Simulation summary

compound; space group; case; theory; remark; result; experiment
BiAsSe3; R3m; As-site Si (SiAs), 1 in every 7 substituted; PBE0; doubtful: the cells may differ in a second way, such as a distortion that only some of them made, so their differences needn't come from the stated change; "theoretical widest gap near the Fermi level 1.304 eV; theoretical gap between filled and empty levels 1.304 eV"; -
antifluorite Mg2Si; -; -; HSE; -; "onset of strong absorption (10 per μm) 2.544 eV; reflectance at 589 nm 41.52 %; refractive index at 589 nm 4.624; extinction coefficient at 589 nm 0.011; extinction coefficient at 193 nm 2.350"; refractive index = 3.65
KCN; Pmmn; N-site S (SN), 1 in every 8 substituted; r2SCAN+D4; -; "net spin moment of the cell 1 μB; largest spin moment on one atom 0.358 μB"; -
HfZrN2O; I4mm; neutral Zr vacancy (VZr), cell size N_atoms = 25; r²SCAN; -; "net spin moment of the cell 4 μB; largest spin moment on one atom 0.608 μB"; -
LaAu2Ag2; I4/mmm; (100) surface, 10.0 Å film; r2SCAN+SOC; -; density of states within about 0.2 eV of the Fermi level 0.468 states/eV per atom; -
RbK2OsO4; I-4m2; (100) surface, 15.8 Å film; WC; -; work function 3.08 eV; -
MnGa4; Im-3m; Pt substituting for Ga, 1 in 32; PBEsol+DMFT; -; "largest lasting moment of a d shell in the paramagnet 0.533 μB; largest instantaneous moment of a d shell 1.996 μB"; -
Zn2Ge3O8; C2/m; (100) facet, 4.8 Å slab; HISS; -; ionization energy 8.05 eV; -